{"formula": "ordered Al1.5Ga0.5Te3", "sg": "P1", "xc": "TPSSh", "computed band gap [eV]": 1.10}
{"formula": "CsMgZn3As3", "sg": "Pmm2", "xc": "DFT-PBEsol", "computed minimum direct band gap [eV]": 0.230}
{"formula": "TiTa3Zr2N6", "sg": "R32", "xc": "HSE03", "density of states within about 0.4 eV of the Fermi energy [states/eV per atom]": 0.332}
{"formula": "BeSeO4", "sg": "I-4", "xc": "DFT (LDA)", "remark": "doubtful", "directionally averaged hole effective mass (harmonic mean) [m₀]": 2.490}
{"formula": "infinite-layer SrCuO2", "xc": "DFT-r2SCAN", "heat of formation [eV/atom]": -1.93}
{"formula": "Mg2Co3Ga", "sg": "R-3m", "case": "(0001) biaxial strain, ε = -2%", "xc": "PBEsol+SOC", "magnetic moment per atom [μ_B/atom]": 0.62}
{"formula": "CsInZrF6", "sg": "C2", "xc": "DFT-PBEsol", "heat of formation [eV/atom]": -3.10}
{"formula": "BeAg2HfTe3Se", "sg": "P1", "xc": "PET-OMAD-S (machine-learned potential)", "Hill-averaged shear modulus GH [GPa]": 10.48, "isotropic Young's modulus in the Voigt–Reuss–Hill (VRH) scheme [GPa]": 29.38, "Voigt-Reuss-Hill Poisson ratio ν_VRH": 0.402, "speed of sound (longitudinal, polycrystalline) [km s⁻¹]": 3.137, "aggregate shear-wave velocity VS [km s⁻¹]": 1.272, "ΘD (elastic) [K]": 141.7}
{"formula": "LaCuAl6", "sg": "P4/mmm", "xc": "DFT-PBEsol", "heat of formation [eV/atom]": -0.28}
{"formula": "Nb2S3O", "sg": "Pm", "xc": "r²SCAN+D3(BJ)", "atomic volume [Å³ per atom]": 18.5}
{"formula": "MgZn2Se3", "sg": "I-4m2", "case": "(001) biaxial strain, ε = -1%", "xc": "LDA (VWN)", "computed minimum direct band gap [eV]": 1.423}
{"formula": "Sr2RuCdO6", "sg": "C2/m", "xc": "PBEsol+SOC", "computed band gap [eV]": 0.00}